Calculated properties

When B3NP2 in P3m1 (+0.75% uniaxial strain along [11-20]) is calculated with DFT (PBE), the mean electron mass is 0.29 m_e.

When V2O5 in P-1 (+2% biaxial strain in the (100) plane) is calculated with PBE+D3(BJ) (remark: doubtful), the hole mass (harmonic mean over directions) is 2.109 m_e.

We ran DFT (PBE) on monoclinic ZrPtP<sub>2</sub>Cl<sub>2</sub> in P2/m, no. 10 and found that its energy of formation is -0.47 eV/atom.

We ran DFT (PBEsol) on orthorhombic Sr<sub>2</sub>SnS<sub>4</sub> in Ama2, no. 40 ((010)-plane biaxial strain: -2.4%) and found that its computed band gap is 2.50 eV.

When trigonal lithium gallium sulfide in P3m1, no. 156 is calculated with DFT (PBEsol) (remark: doubtful), the mean distance to the nearest neighbour is 2.263 Å and the mean distance from the Ga site to its 4 nearest neighbours is 2.353 Å.

We ran SevenNet-l3i5 (machine-learned potential) on Zr3Si5C8 in P3m1 (remark: without LO-TO splitting) and found that its top optical phonon is 818 cm-1.

When SnSi2Ge3 in Imm2 (+1.2% biaxial strain in the (001) plane) is calculated with DFT (PBE), the energy relative to the unstrained cell is 2.425 meV/atom and the mean in-plane stress, positive in tension is 1.359 GPa.

When Al2PAs in R3m (+1% biaxial strain in the (0001) plane) is calculated with GW (G₀W₀@PBE), the computed smallest direct gap is 2.936 eV.

When orthorhombic InGaAlSb<sub>3</sub> in Imm2, no. 44 is calculated with DFT (PBE), the bulk modulus is 41 GPa.

We ran PBE+D3 on hexagonal ordered In<sub>0.5</sub>Ga<sub>0.5</sub>S in P-6m2, no. 187 and found that its mean electron mass is 0.15 m_e.

We ran DFT (PBEsol) on trigonal K<sub>2</sub>Sb<sub>2</sub>Al<sub>2</sub>O<sub>7</sub> in P-3m1, no. 164 (under +3.6% shear between [1-100] and [0001]) and found that its mean distance to the nearest neighbour is 1.952 Å, its shortest distance from K to its first shell of neighbours is 2.826 Å and its longest distance from K to its first shell of neighbours is 3.015 Å.

When PdNi3Si4 in Pm (+1.2% uniaxial strain along [001]) is calculated with DFT (r2SCAN), the lattice constant a is 5.258 Å, the lattice constant b is 3.320 Å, the lattice constant c is 5.824 Å, the density is 6.451 g/cm³, the mean distance to the nearest neighbour is 2.305 Å and the shortest distance from Ni to its first shell of neighbours is 2.239 Å.

We ran PBE+D3(BJ) on monoclinic ordered WSe<sub>1.5</sub>Te<sub>0.5</sub> in P2<sub>1</sub>/m, no. 11 and found that its density is 9.615 g/cm³, its mean distance to the nearest neighbour is 2.568 Å, its lattice constant a is 5.766 Å, its lattice constant b is 3.335 Å, its lattice constant c is 13.15 Å and its β of the conventional cell is 90.76 °.

When orthorhombic RbAuSe in Cmcm, no. 63 (under +1.5% shear between [001] and [010]) is calculated with DFT (PBEsol), the computed smallest direct gap is 1.822 eV.

When trigonal ordered In<sub>0.5</sub>Al<sub>0.5</sub>P in P3m1, no. 156 (+1% biaxial (0001) strain at constant perpendicular cell length) is calculated with DFT (PBE) (remark: doubtful), the mean electronic relative permittivity is 9.395.

When trigonal YGaO<sub>3</sub> in P3m1, no. 156 is calculated with RPBE (remark: doubtful: it relaxed to a cell whose proportions differ from the given one's by over 8%), the mean electron mass is 0.30 m_e.